Simulation summary

Formula  Symmetry  System  Method  Remark  Substitution energy [eV]
FeAl6  Cmcm  substitutional Co impurity at the Al site (site 3 of 3), 1 out of 24  TM  doubtful: it includes the strain energy of another functional's geometry  0.22
ScTiSi  P4/nmm  V substituting for Ti, 1 in 8  OFR2  -  0.14
MgCd2ZnTe4  P1  substitutional In impurity at the Mg site, 1 out of 4  r²SCAN+SOC  doubtful: it includes the strain energy of another functional's geometry  2.09
β-GaSe  P63/mmc  B substituting for Ga, 1 in 16  HSE06+D3(BJ)  doubtful: it includes the strain energy of another functional's geometry  1.80
C40 tungsten disilicide  -  substitutional Sr impurity at the W site, 1 out of 9  LAK  doubtful: it includes the strain energy of another functional's geometry  5.42
RhPtSi  F-43m  substitutional Zn impurity at the Pt site, 1 out of 8  optB88-vdW  doubtful: it includes the strain energy of another functional's geometry  0.93
Cu2PdGeSe4  I-42m  substitutional Sb impurity at the Se site, 1 out of 16  r²SCAN+SOC  doubtful: it includes the strain energy of another functional's geometry  0.56
ordered Cs0.75Rb0.25Br  I4/mmm  substitutional K impurity at the Rb site, 1 out of 5  r²SCAN+D3(BJ)+SOC  -  0.11
In2Ga2PAs3  C2  Te substituting for As (site 1 of 2), 1 in 12  PET-OMat-S+D3(BJ) (machine-learned potential)  -  0.15
MAX-phase Ta2GaC  -  substitutional Re impurity at the Ta site, 1 out of 16  optPBE-vdW  -  1.72
TaMo2  I4/mmm  Pb substituting for Mo, 1 in 18  r2SCAN meta-GGA  doubtful  3.05
InAl2As2Sb  P3m1  substitutional Zn impurity at the In site (next to 1 As and 3 Sb), 1 out of 8  MACE-MPA-0 (machine-learned potential)  -  -0.31